Computed values

VCuCl2F (C2/m) (at 1.5 GPa) was studied in PBEsol (remark: doubtful: it relaxed to a cell whose proportions differ from the given one's by over 8%), where its largest local spin magnetic moment μ$_{spin}$ equals 2.313 Bohr magnetons.
Within LDA, AuInI4 (R-3m) is found to have a near-Fermi-level density of states (DOS, window half-width ≈ 0.4 eV) of 0.797 states/eV per atom.
Within PBE, CsCl-type YTl is found to have a near-Fermi-level density of states (DOS, window half-width ≈ 0.2 eV) of 0.683 states/eV per atom, an average Fermi velocity of 3.608 10⁵ m/s, an isotropically averaged Drude plasma energy of 3.934 eV and a directionally averaged resistivity–mean free path product of 20.31 10⁻¹⁶ Ω m².
AlGaInN$_3$ (Cm, monoclinic) was studied in PET-OMat-S (machine-learned potential), where its bulk elastic modulus equals 155 GPa.